Ge atom occupying an W site in amorphous WN, averaged over sites | DFT-r2SCAN (remark: not checked against measurements; a learned potential made the glass) | substitution energy (against bulk Ge and bulk W) 1.77 eV
InGaZnO4 (space group P2/m), Al on Zn's site, Ga and Zn ordered in rows, charge +1, atom: Al with 5 O at 1.79 to 2.24 Å, part of the defect | r²SCAN ΔSCF (remark: such values missed their lab check, which had only other elements) | core-level Al 2p binding-energy shift (relative to Al on Ga's site at charge 0) 0.59 eV | initial-state part of the Al 2p shift (relative to Al on Ga's site at charge 0) 0.56 eV | final-state (screening) part of the Al 2p shift (relative to Al on Ga's site at charge 0) 0.03 eV
gaseous butylamine (BuNH2), C atom (bonded to 2 H and 2 C; C-C 1.52 to 1.53 Å), gas phase, single molecule | HSE06 ΔSCF on r²SCAN+rVV10 geometries | core-level C 1s binding energy (from the vacuum level, calibrated to one measured line) 290.42 eV | core-level C 1s binding-energy shift (relative to C bonded to 4 H in gaseous CH4) -0.42 eV
free-standing monolayer GaTe | r²SCAN+rVV10 + SOC (remark: such values missed their lab check) | valence band maximum relative to the vacuum level -5.41 eV
free-standing (010) slab of polar orthorhombic (Pca21) HfO2 with 6 cation layers, c as the polar axis, biaxial strain of +3%, no adsorbates | r²SCAN+rVV10 (remark: the same calculation in HSE06 missed its lab check; it may have no barrier to the lower form; only metastable; the k-mesh can miss a band edge) | ionisation energy (from the bulk band edge, mean of both faces) 8.04 eV
Ru (hcp) sigma-7 (21-30)[0001] symmetric tilt boundary containing N, Γ = 1/0.61 atoms/nm² | DFT-r2SCAN (remark: not checked against measurements; a lower, rearranged form isn't counted; the host has moments that may be an artifact) | free-surface segregation energy from an interstitial site in bulk Ru (negative if bound) (solute at its most stable site on either fracture surface) -2.71 eV
gaseous Ni(C2H4)(CO)2⁻, doublet, anion of: dicarbonyl(ethylene)nickel | ωB97X-D3(BJ) | zero-point energy 1.860 eV
ZnO (zinc monoxide), pair made of the oxygen vacancy and a nitrogen-on-oxygen substitution, charge -1, atom: O with 4 Zn at 1.96 to 2.03 Å, 3.2 Å from the defect | r²SCAN ΔSCF (remark: such values missed their lab check) | core-level O 1s binding-energy shift (relative to the perfect crystal) -0.63 eV | initial-state part of the O 1s shift (relative to the perfect crystal) -0.52 eV | final-state (screening) part of the O 1s shift (relative to the perfect crystal) -0.11 eV
gas-phase dissociative ionization e⁻ + Ir(OMe) → Ir + OCH3⁺ (rearranged) + 2 e⁻ | r²SCAN-D4//ωB97X-D3(BJ) (remark: not checked against measurements) | thermochemical threshold energy at 0 K 10.41 eV
an isolated pair of neutral Cr and I atoms, lowest electronic state found | scalar-relativistic r²SCAN | energy of the next electron configuration found above the lowest (0.35 Å apart) 0.05 eV | energy of the next electron configuration found above the lowest (0.4 Å apart) 0.01 eV | energy of the next electron configuration found above the lowest (0.7 Å apart) 0.89 eV | energy of the next electron configuration found above the lowest (1 Å apart) 0.43 eV | energy of the next electron configuration found above the lowest (1.1 Å apart) 0.23 eV | energy of the next electron configuration found above the lowest (1.2 Å apart) 0.46 eV
WSe2 (3 layers, stacked AbA BcB CaC), anions in capital letters, lowest plane first, gate-doped equally from both sides, carrier distribution at 300 K, atoms not allowed to move | DFT (LDA) (remark: not checked against measurements; rough if the carriers fill a light pocket) | Fermi level minus the valence band maximum with 3×10¹³ holes per cm² -72 meV | Fermi level minus the valence band maximum with 1×10¹³ holes per cm² -11 meV | Fermi level minus the valence band maximum with 0.3×10¹³ holes per cm² 29 meV | Fermi level minus the conduction band minimum with 0.3×10¹³ electrons per cm² -63 meV | Fermi level minus the conduction band minimum with 1×10¹³ electrons per cm² -29 meV | Fermi level minus the conduction band minimum with 3×10¹³ electrons per cm² 7 meV
gas-phase dissociative ionization e⁻ + BMe2(OH2) → BMe(OH2)⁺ + CH3 + 2 e⁻ | ωB97M-V//ωB97X-D3(BJ) (remark: not checked against measurements) | thermochemical threshold energy at 0 K 9.64 eV
polar orthorhombic (Pca21) HfO2 with Al on 3.12% of the cation sites and Ta on 3.12% of the cation sites, stress-free, one quasi-random Hf30AlTaO64 cell, single domain, axis 1 the long one and 3 along the polarization as counted from fluorite | DFT-PBEsol (remark: not checked against measurements) | elastic constant C44 88 GPa | elastic constant C55 87 GPa | elastic constant C66 126 GPa
initially bare bixbyite In2O3(111), after adsorbing 4.5 H per nm², 1.78 nm² cell | r²SCAN+rVV10 (remark: a rebuilt layer, which a real surface needn't reach; electrons probably enter the slab's conduction band, so it's sensitive to the cell and method; from a provisional projection) | mean ICOHP of the intact back bonds to O before the modification (surface In bonded to 1 H of the added atoms) -3.83 eV | mean ICOHP of the intact back bonds to O after the modification (surface In bonded to 1 H of the added atoms) -3.06 eV
(321) twinning boundary in β-phase Sn | DFT-PBEsol (remark: the same calculation in r2SCAN missed its lab check; the boundary is a wide layer; sensitive to the k-points) | grain boundary energy 0.271 J/m²
amorphous Si3N4 with 4.3 NH2 and 4.3 NH per nm², reaction Ru(PhEt)(Et-chd) → Ru(PhEt)* + Et-chd (Ru(PhEt)(Et-chd) = (1-ethyl-1,4-cyclohexadiene)(ethylbenzene)ruthenium) at a full inhibitor layer of butanal (bound by butanal → C4H8O*; 0.9 per nm²), 1.16 nm² cell, gas at 10 Pa | transition-state theory on rev-vdW-DF2//r²SCAN+rVV10 (remark: not checked against measurements; from a constrained structure, not a true saddle; its edge-sharing tetrahedra may be unusually reactive; one patch of a glass that a learned potential made; the slab has a lower form; with estimated vibrations) | Arrhenius activation energy of the reaction from the adsorbed state (250 °C) 1.73 eV | log10 of the rate constant of the reaction from the adsorbed state in s⁻¹ (250 °C) -0.7 | log10 of the reaction probability per collision (250 °C) -17.2
AlN (aluminium nitride), phosphorus-on-nitrogen substitution, zero net charge | DFT-r2SCAN | distance from P to Al (the 3 nearest Al) 2.17 Å | stretching force constant between P and Al (the 3 nearest Al) 13.9 eV/Å² | distance from P to Al (the 4th nearest Al) 2.21 Å | stretching force constant between P and Al (the 4th nearest Al) 11.6 eV/Å²
bare Ge(100), with buckled dimers (p(2×2)), surface Ge atom (bonded to 2 Ge, and to 2 O of the adsorbate; 0.6 Å below the adsorbate-free surface's top heavy atom; one of 2 alike) beside reacted O3 (split into O (on Ge) and O2 (on Ge)), coverage 0.78 per nm² | HSE06 ΔSCF on r²SCAN+rVV10 geometries (remark: a 3p hole stands in for the 3d one; other products may be lower) | core-level Ge 3d5/2 binding energy (from the vacuum level of the adsorbate-free surface, calibrated to one measured line) 34.68 eV | core-level Ge 3d5/2 binding-energy shift (relative to the substrate's own line) 0.85 eV
monoclinic (P21/c) Hf0.5Zr0.5O2 with Sr on 6.25% of the cation sites and compensating vacancies on 3.12% of the O sites, clamped to the polar phase's (111) plane at 0% biaxial strain, in its own lowest orientation, one quasi-random Hf15Zr15Sr2O62 cell | r²SCAN+rVV10 (remark: the monoclinic phase is strongly distorted) | mean Bader charge of Sr 1.60 e | mean Bader charge of Hf 2.72 e | mean Bader charge of Zr 2.68 e | mean Bader charge of O -1.36 e
SiN* → N* + Si* on Al-terminated Al3Ta(110) | optB88-vdW//rev-vdW-DF2 (remark: the same calculation in rev-vdW-DF2 missed its lab check; the top lies below the separated reactants or products) | activation barrier from the adsorbed reactant 0.89 eV
zinc-blende Si0.5Ge0.5, cadmium-on-silicon substitution, ordered alloy, lowest-energy configuration for each charge state | DFT-HSE06 (remark: not checked against measurements) | relaxation volume (charge -2, Fermi level at the valence band top) 12.1 Å³ | relaxation volume (charge -2, Fermi level at the conduction band bottom) 17.7 Å³ | slope of the formation energy with tensile biaxial strain in the (001) plane (charge -2, Fermi level at the valence band top) -83 meV/% | slope of the formation energy with tensile strain under uniaxial stress along [110] (charge -2, Fermi level at the valence band top) -40 meV/%
Si (elemental silicon), gold substitutional, charge +1, spin 1, about Cs symmetry, nucleus: Si with 4 Si at 2.35 to 2.36 Å, 5.91 Å from the atom with the most spin, mean of 3 alike | DD-PBE0 on HSE06 geometries (remark: the ground state is unsure; the isotropic part lacks core polarization) | isotropic ²⁹Si hyperfine coupling a -7.52 MHz | axial ²⁹Si hyperfine coupling b (A∥ = a + 2b) -2.27 MHz
Hf(OH)3-NH2 + OH⁻ reaction in water (Hf–N cleavage, cluster model of an oxidized Hf nitride surface), extra explicit H2O: 3, etchant: 1 mol/L, reaction type: hydrolysis | PBE0-D3(BJ)/SMD//B3LYP-D4 (remark: this method missed its lab check; the metal has fewer neighbors than in many solids, so may react far more easily than its film; the metal may hold too few waters; ωB97M-V's barriers on metals are below measured ones) | Gibbs energy barrier at 25 °C (largest rise from the reactants or any minimum reached first) 44.0 kJ/mol | log10 of the Eyring rate per bond in s⁻¹ (25 °C, 1 mol/L of etchant) 5.1
an isolated pair of neutral V atoms, lowest electronic state found, classical scattering by the repulsive part of the potential, by centre-of-mass energy | scalar-relativistic MP2 (remark: not checked against measurements; far from CCSD(T), as second order isn't enough) | momentum-transfer cross section (at 100 eV) 2.76 Å² | momentum-transfer cross section (at 300 eV) 1.77 Å² | momentum-transfer cross section (at 1000 eV) 0.980 Å² | momentum-transfer cross section (at 3000 eV) 0.479 Å²